DFT results

monoclinic HfO2 (space group P21/c), Y on Hf's site next to a vacancy of O, on the O site with 3 Hf neighbours at a mean 2.08 Å, net spin 1 μB at charge 0 and 0 μB at charge -1 by DD-r2SCAN (remark: such values missed their lab check) -> reorganisation energy λ for q = 0, starting at the q = -1 equilibrium geometry 0.97 eV, S (q = 0, from the q = -1 geometry) 28, 1D effective phonon energy ħΩ, charge 0, 0/-1 CCD 29 meV, reorganisation energy λ for q = -1, starting at the q = 0 equilibrium geometry 0.92 eV, S (q = -1, from the q = 0 geometry) 27, 1D effective phonon energy ħΩ, charge -1, 0/-1 CCD 28 meV
amorphous SiO2 with 4.1 OH groups/nm², C atom (in C5H5Zr; bonded to H, 2 C and Zr; one of 5 alike) of the adsorbed product of the step O-H* + (O)2Zr(C5H5)(NMe2)* → (O)3Zr(C5H5)* + HNMe2 (earlier: ZrCp(NMe2)3 binds at O-H and loses NMe2 as HNMe2, then the grafted group loses NMe2 as HNMe2 to another O-H), adsorbed at an areal density of 0.69/nm² by r2SCAN+rVV10 (remark: one small patch, and a learned potential made the glass; the surface is metastable, as it has a lower form; the product may have lower forms) -> internuclear distance of the carbon-hydrogen bond 1.08 Å, d(C–C) 1.41 Å, internuclear distance of the carbon-zirconium bond 2.53 Å, Δz above the uppermost heavy atom of the adsorbate-free surface 2.4 Å